DFT results

Q: What does HSE06 ΔSCF give for an added F atom (bonded to 2 Al at 1.75 to 1.96 Å with an angle of 100°; 1.8 Å into the amorphous Al2O3 from the interface) at an O vacancy with added 2 F (charge 0; 0.9 Å into the amorphous Al2O3 from the interface) in a stack of amorphous Al2O3 on amorphous InGaZn4O7 (remark: atoms' shifts narrowly missed their lab check; one small model of the interface)?
A: The core-level F 1s binding energy (on a scale that puts the mean O 1s line of the amorphous Al2O3 at 531 eV, calibrated to one measured line of each element) is 685.89 eV.

Task: estimate the HSE06-D3(BJ)//r2SCAN+rVV10 result for the ligand transfer F* + Si(CH3)4 → CH3* + SiF(CH3)3, which hands CH3 to a top Pb atom (originally bonded to 7 F) on (111) surface of β-PbF2 (simulation cell with a 1.35 nm² cross-section parallel to the surface) (remark: not checked against measurements).
Answer: initial-state adsorption energy E_ads (negative values indicate binding) -0.47 eV and net reaction energy including product desorption, relative to the separated reactants, for the lowest-energy surface form found 1.06 eV

Q: What does PBE0-D3(BJ)//ωB97X-D3(BJ) give for the gas-phase dissociative electron attachment e⁻ + WCl4(OiPr)2 → WCl4(OiPr) + OiPr⁻ (remark: not checked against measurements)?
A: The thermodynamic energy threshold E_thr at 0 K is 1.30 eV.

Task: estimate the DD-r2SCAN result for a W(Ge) center in tetragonal germania (total spin moment of 0 μB in the +2 charge state and 1 μB in the +1 charge state) (remark: such values missed their lab check).
Answer: emission bandwidth at 0 K for electron capture by a center of charge +2 0.60 eV and emission linewidth at 0 K for hole capture by the +1 charge state 0.59 eV

Task: estimate the harmonic transition-state theory on r2SCAN+rVV10//rev-vdW-DF2 result for the reaction AlH(CH3)2* → Al(CH3)2* + H* on Al-terminated γ-TiAl(110) precovered with 3.7 CH3CH(CH3)O per nm² (1.37 nm² of surface per periodic cell) (remark: the same calculation in rev-vdW-DF2 missed its lab check on clean surfaces' barriers; an adsorbed state may be short-lived; the layer rearranges into a higher form than its reference, and a lower one may exist; the search may have missed a lower arrangement of the layer; the barrier may be far too high, as the top wasn't joined to the reactant; no saddle, as the path falls straight to the products; the slab's lower magnetic state isn't used; further bonds break past the saddle).
Answer: lg(k_fwd/s⁻¹) at 200 °C 8.2, lg(k_fwd/s⁻¹) at 300 °C 9.0 and lg(k_fwd/s⁻¹) at 400 °C 9.6

Q: What does optB88-vdW//rev-vdW-DF2 give for the reaction C2* → 2 C* on Al/Cu-terminated η2-CuAl(001) (axes b < c < a) (remark: the same calculation in rev-vdW-DF2 missed its lab check; the surface itself rearranges)?
A: The intrinsic activation energy of the surface step, from the adsorbed reactant is 2.56 eV.

Task: estimate the RPBE ΔSCF on r2SCAN+rVV10 geometries result for an I atom (bonded to Hf; accepting an H bond from N; one of 4 alike) of intact adsorbed HfI4 on NH-terminated TiN(111) (1 ML of NH on the sites of the next N layer) (adsorbed at a surface density of 1.08 × 10¹⁴ per cm²) (remark: its lab check passed, but had no case like this; an idealized termination).
Answer: binding energy of the I 3d5/2 photoemission line (zero at the Fermi level, calibrated using one measured line) 618.65 eV

Task: estimate the optB88-vdW//rev-vdW-DF2 result for CF2* dissociation to CF* + F* at the (100) surface of iridium (remark: the same calculation in rev-vdW-DF2 missed its lab check).
Answer: intrinsic activation energy of the surface step, from the adsorbed reactant 0.43 eV

Q: What does r2SCAN+rVV10//rev-vdW-DF2 give for Al(N(CH3)2)3 adsorbed on Al/Ni-terminated NiAl(110) precovered with 8.5 CO per nm² (1.64 nm² cell) (remark: the same calculation in rev-vdW-DF2 missed its lab check on clean surfaces; it binds differently on the clean surface)?
A: The change in adsorption energy relative to the clean surface (positive = weaker binding) is 2.07 eV.

Task: estimate the rev-vdW-DF2 result for an ordered monolayer of the phosphonic acid C7H9O3P (R-PO(OH)2 → RPO3H* + H*, R = benzyl, H* on a surface anion) on bare monoclinic HfO2(001) (2.53 molecules per nm², 2 per cell) (remark: protons moved, so the layer isn't quite the equation's product; includes a rearrangement of the surface).
Answer: mean number of surface anchoring bonds 4 per molecule and mean bond length between adsorbate O and surface Hf 2.25 Å

Task: estimate the r2SCAN molecular dynamics result for the recoil ejection of MoO4 from the surface of monolayer of MoS2, then modified (S replaced by 2 O: 11.5 per nm²) (outward kick normal to the surface on all of MoO4 including shared ligands, 2 Mo-O and 3 O-Mo bonds to the surface, Mo 1.85 Å below the highest atom, A = 1.40 nm², T = 0 K) (remark: not checked against measurements; it passes close to another atom; the threshold for a recoil of one of its atoms alone could be quite different).
Answer: threshold energy for recoil ejection of Mo in the form of MoO3 23.4 eV

Q: What does rev-vdW-DF2 give for the reaction MoF6(g) + 4 SiH3N(CH3)2(g) → MoSi2(s) + 2 SiHF3(g) + 4 HN(CH3)2(g) + 3 H2(g), per MoF6 consumed (remark: this method missed its lab check, putting depositions too far uphill)?
A: The ΔE_el for the reaction is -7.11 eV, the ΔG at 200 °C with each gas at 1 bar is -9.11 eV, the ΔG at 300 °C with each gas at 1 bar is -9.56 eV and the ΔG at 400 °C with each gas at 1 bar is -10.00 eV.

Task: estimate the r2SCAN result for Ta-doped MgZnO2 (Pmc2₁), 6.25% Ta_Zn, 1.3×10²¹ cm⁻³ (ordered alloy, periodic array of neutral dopants, at the undoped r2SCAN lattice, site symmetry m) (remark: not checked against measurements; another form is close in energy, and other methods may prefer it).
Answer: avg. NN bond length at the Ta atom 1.937 Å, smallest interatomic separation between Ta and its nearest neighbors (NN) 1.881 Å, maximum nearest-neighbour distance of Ta 2.002 Å, deviation of the tantalum position from the ideal site 0.19 Å, mean NN distance d_NN of the replaced atom (undoped host) 1.982 Å and mean Δa/a_0 (free cell) 0.817 %

Q: What does optB86b-vdW give for a vertical stack of monolayer ZrS2 (top) and polar monolayer CuBiP2S6 (bottom) (√3×√3 on 1×1, rotated 30°, polar layer strained to match, dipole switched from pointing away from ZrS2 to pointing toward it) (remark: not checked against measurements)?
A: The energy difference per unit area (final minus initial) is -1.16 meV/Å^2, the ESP step change (top-side vacuum minus bottom-side vacuum) is 0.609 V, the VBO change (ZrS2 edge minus polar-layer edge) is -0.309 eV and the mean electrostatic potential shift Δφ at the atoms of ZrS2 minus that at the atoms of the polar layer is 0.345 V.

Q: What does PBEsol on HSE06 geometries give for B on Si's site next to Cl on C's site in 4H-SiC (P63mc) (4H polytype, charge +1, spin 1/2, on the hexagonal site of C and the quasi-cubic site of Si, about C1 symmetry)?
A: The total boron spin population is 0.04 electrons, the total carbon spin population is 0.28 electrons, the total chlorine spin population is 0.02 electrons and the total silicon spin population is 0.66 electrons.

Q: What does r2SCAN give for Bi on Ge's site at the Lomer edge dislocation in Ge (Fd-3m) (Burgers vector 1/2⟨110⟩, line along ⟨110⟩, glide plane (001), core structure: 5/7 ring, one defect per 16.1 Å of line) (remark: the crystal between the cell's cores is strongly sheared)?
A: The distance between bismuth and its closest atom in the bulk, charge +1 is 2.70 Å and the q_Löwdin(Bi), bulk, defect charge +1 is 0.35 e.

Task: estimate the r2SCAN ΔSCF result for Sc(Al)-Y(Al) in 2H-aluminum nitride (charge 0, atom: N with 2 Al at 1.84 Å, 1 Sc at 2.04 Å and 1 Y at 2.16 Å, 2.0 Å from the defect) (remark: such values missed their lab check).
Answer: N 1s XPS chemical shift relative to the defect-free host -0.75 eV, initial-state component of the nitrogen 1s XPS chemical shift, referenced to the defect-free host -0.46 eV and screening contribution to the N 1s binding-energy shift with respect to the pristine crystal -0.29 eV

Q: What does r2SCAN give for the recoil ejection of GeCl from the surface of Si0.5Ge0.5(100)-(2×1) with one H per dimer atom and 6.5 Cl per nm² substituted for H (COM kick to GeCl along the outward normal, 3 Ge-Si bonds to slab, group's Ge at depth 2.09 Å from topmost atom, A_cell = 1.22 nm², T = 0 K) (remark: not checked against measurements)?
A: The frozen-geometry removal energy E_rem of neutral GeCl is 5.43 eV.

Task: estimate the r2SCAN molecular dynamics result for the recoil ejection of Si from the surface of bare C54-TiSi2(001) (kick along the outward normal to the Si atom, which has 4 Si-Ti and 3 Si-Si bonds to the surface and is outermost, 1.57 nm² cell at 0 K, one trajectory after a recoil of 5.949 eV).
Answer: Si kinetic energy perpendicular to the surface at 8.43 fs 5.51 eV, Si kinetic energy perpendicular to the surface at 17.45 fs 4.80 eV, Si kinetic energy perpendicular to the surface at 25.5 fs 4.12 eV, Si kinetic energy perpendicular to the surface at 36.18 fs 3.06 eV, Si kinetic energy perpendicular to the surface at 48.9 fs 1.99 eV and Si kinetic energy perpendicular to the surface at 64.62 fs 1.25 eV

Task: estimate the harmonic transition-state theory on rev-vdW-DF2 result for the surface reaction of adsorbed ZrCl2 with adsorbed H, giving adsorbed ZrCl and HCl, on the Al-terminated (110) face of D0₂₃-type ZrAl3 (remark: this method missed its lab check on barriers; a lower minimum lies just before the saddle).
Answer: common logarithm of the rate constant of the forward reaction in s⁻¹ per site, at 200 °C and unit coverages -7.5, common logarithm of the rate constant of the forward reaction in s⁻¹ per site, at 300 °C and unit coverages -3.8 and common logarithm of the rate constant of the forward reaction in s⁻¹ per site, at 400 °C and unit coverages -1.2

Q: What does LC-ωPBE-D3(BJ)/SMD//B3LYP-D4 give for the aqueous cleavage of the Sn-O bond of Sn(OH)3-OSn(OH)3 (a cluster model of SnO2) by acetic acid (3 further explicit waters, etchant at 1 mol/L, a path on which the metal first binds the new group) (remark: this method missed its lab check; the metal has fewer neighbors than in many solids, so may react far more easily than its film; the metal may hold too few waters; ωB97M-V's barriers on metals are below measured ones; forms with a further bridge, which can be much lower, were left out)?
A: The activation free energy at 25 °C (largest rise from the reactants or any earlier minimum, on or off the pathway) is 45.6 kJ mol⁻¹ and the log10 of the reaction rate per bond in 1/s from the Eyring equation at 25 °C with 1 M etchant is 4.8.

Q: What does PBEsol ΔSCF on r2SCAN+rVV10 geometries give for a Cl atom (in AlCl2; bonded to Al, and to Ta of the surface) of the adsorbed product of the step AlCl3 → AlCl2* + Cl* on pristine tantalum (110) substrate (adsorbed at a surface density of 0.81 × 10¹⁴ per cm²) (remark: its lab check passed, but had no case like this; the product may have lower forms)?
A: The binding energy of the Cl 2p3/2 photoemission line (zero at the Fermi level, calibrated using one measured line) is 199.00 eV.

Task: estimate the r2SCAN on HSE06 geometries result for Au(Si)-Fe(i) in silicon-I (net charge +1, S = 1 spin state, roughly Cs-symmetric) (remark: may be spin-contaminated).
Answer: total gold spin population -0.14 electrons, total iron spin population 2.52 electrons and total silicon spin population -0.38 electrons

Task: estimate the PBEsol result for an anatase cell of 16 TiO2 units with 3 Ta and 1 Li occupying Ti positions (most stable configuration found, fully relaxed cell) (remark: the same calculation in r2SCAN+rVV10 missed its lab check; the rutile cell can't hold a distortion that may lower it; these methods wrongly put other TiO2 phases below rutile).
Answer: relative energy (rutile = 0) -34.1 meV per formula unit